First-principles data

rev-vdW-DF2//r2SCAN+rVV10 gives atomic F adsorbed on GaN(0001), with three Cl for every four top Ga atoms (coverage 0.95 per nm², reacted: on 1 Ga, Cl came loose from the slab, and in the surface 5 Ga-Cl bonds opened and 3 Ga-Cl bonds formed) (remark: not checked against measurements; the slab has an unscreened polarization field; other products may be lower) an energy of reactive adsorption from the gas phase, negative for exothermic adsorption of -2.84 eV. PBEsol ΔSCF on r2SCAN+rVV10 geometries gives an O atom (in C6H5CoO; bonded to C, and to W of the surface) of the adsorbed product of the step CoCp(CO)2 → Co(C5H5)(CO)* + CO* on clean W(110) (adsorbed at an areal density of 0.88/nm²) (remark: not checked against measurements; the product may have lower forms) a core-level O 1s binding-energy shift (relative to O bonded to C in gaseous CoCp(CO)2, after adding the adsorbate-free surface's work function) of -3.30 eV. LAK on r2SCAN geometries gives an O atom (bonded to 3 In and 1 Zn; to 1 In and 3 Zn without the defect; 1.48 Å from the defect) at interstitial H (charge -1; as a hydroxyl; nearest metals Zn at 2.0 Å, In at 2.4 Å, In at 2.7 Å, In at 2.7 Å and In at 3.0 Å) in amorphous In-Zn oxide (In:Zn = 1:1) (remark: such values missed their lab check; a learned potential made the glass; metals trap two of the electrons, and in HSE06 such forms are almost never as stable as charge +1) a ¹⁷O C_Q of 3.13 MHz. ωB97M-V//r2SCAN+rVV10 gives H2S adsorbed on hydroxylated β-Ga2O3(010), with 5.8 terminal OH and 5.8 bridging OH per nm² (coverage 0.73 per nm², intact) (remark: not checked against measurements) an adsorption energy (negative if bound) of -0.52 eV. DD-PBE0 on HSE06 geometries gives the O$_{\mathrm{i}}$–O$_{\mathrm{i}}$ center in bixbyite In$_2$O$_3$ [No. 206] (charge +1, spin 1/2, about C1 symmetry, nucleus: In with 6 O at 2.13 to 2.24 Å, 4.89 Å from the atom with the most spin) (remark: the isotropic part lacks core polarization) an indium-115 isotropic HFC constant of -3.60 MHz and an axial hyperfine parameter b for indium-115 (with A∥ = a + 2b) of 0.52 MHz. optB88-vdW//rev-vdW-DF2 gives the dissociation of adsorbed CH$_3$NH into adsorbed CH$_2$NH and H on Cu(111) (remark: the same calculation in rev-vdW-DF2 missed its lab check) a transition-state energy relative to the adsorbed reactant of 1.15 eV. ωB97M-V//ωB97X-D3(BJ) gives the gas-phase dissociative ionization e⁻ + PMe2(NHMe) → PMe(NHMe) + CH3⁺ + 2 e⁻ (remark: not checked against measurements) a thermochemical threshold at 0 K of 12.70 eV. PW6B95-D3(BJ)//ωB97X-D3(BJ) gives the product complex of the gas-phase silylation ScCp2Cl + SiH4 → Sc(SiH3)Cp2 + HCl (singlet) (remark: not checked against measurements) a ΔH_298 with respect to the isolated reactants of 151.5 kJ mol⁻¹. PBEsol gives the band of the umbrella of SiH3 bonded to Si (one mode per cell) at the reacting site after the step SiH4(g) → SiH3* + H* (at two bonded surface atoms (bare Si and bare Si)) on otherwise hydrogen-covered silicon (110) face (in-plane cell area of 1.3 nm²) (remark: not checked against measurements; the product may have lower forms) a per-cell infrared absorption intensity for light polarized normal to the surface of 79 km/mol. rev-vdW-DF2 gives solid Si3O3Cl6 (SMILES Cl[Si]1(Cl)O[Si](Cl)(Cl)O[Si](Cl)(Cl)O1) (molecular crystal, space group P-1, 2 formula units per primitive cell) (remark: this method missed its lab check on differences between like compounds; probably too high, as the crystal has no thermal expansion or disorder) an entropy change on sublimation at 298 K and 1 bar of 203 J/(mol K). r2SCAN+rVV10 predicts that SiMeCl3 adsorbed on bare CoSi2(111), ending in a Si-Co-Si trilayer (coverage 0.91 per nm², reacted: split into SiCH3Cl2 (on Co and Si) and Cl (on Co and Si), 1 Si-Cl bond opened) (remark: not checked against measurements; other products may be lower) has an energy of reactive adsorption from the gas phase, negative for exothermic adsorption of -1.40 eV. B3LYP-D4/C-PCM predicts that the first transition state in the aqueous cleavage of the Si-Si bond of Si(SiH3)(OH)2-SiH3 (a cluster model of silicon) by HF2⁻ (3 further explicit waters, etchant at 1 mol/L, associative path; at this point: Si-F forms and 2 H transfers) has a distance between the central Si and the leaving Si of 2.339 Å, an absolute value of the imaginary frequency of 100 cm⁻¹, an incipient Si–F bond length of 2.247 Å and a ∠(incoming group···central atom–leaving group) of 75 degrees. ωB97M-V/SMD//B3LYP-D4 predicts that the aqueous-phase oxidation of Ge(OH)$_3$-SiH$_3$ (a cluster representing SiGe) at the Ge-Si bond by the HO$_2$⁻ ion (multistep oxidation in 1 M etchant with 3 extra explicit solvent waters) (remark: this method missed its lab check; ωB97M-V's barriers for Ge and SiGe are far above those from measured etch rates) has a largest free energy barrier at 25 °C measured from the reactants or any preceding minimum of 80.2 kJ mol⁻¹ and a per-bond log10 TST rate (rate in s⁻¹) for 1 M etchant at T = 25 °C of -1.3. r2SCAN+rVV10 gives the reaction Si-H* + MoO2Cl2 → Si-Cl* + MoHO2Cl on 4H-SiC(0001), with one H on each top Si atom (0.98 nm² cell) (remark: this method missed its lab check on barriers; on the hexagonally stacked one of this polytype's two terraces) an E$_a$ from the adsorbed state of 1.61 eV and an E$_{TS}$ relative to the separated reactants of 1.32 eV. LDA on r2SCAN geometries gives the coherent twin boundary with (111) as the twin plane in Al [No. 225] (ε$_∥$ = −2% (biaxial, in-plane, tension positive)) (remark: not checked against measurements) a fault energy per unit area of 53.7 mJ/m². G0W0 from r2SCAN + r2SCAN relaxation energies predicts that the point defect W$_{\mathrm{i}}$ in ordered Ga$_{0.125}$Al$_{0.875}$N [No. 8] (ordered phase of the alloy) (remark: a lower state may be missing; spin-orbit coupling matters here, and is left out; less sure for a partly filled d or f shell; a charge may not be stable; the host's gap may be too narrow; not converged with the cell's size; not checked against measurements) has a (0/−1) charge transition level above the VBM of 5.50 eV and a (−1/−2) charge transition level above the VBM of 5.51 eV.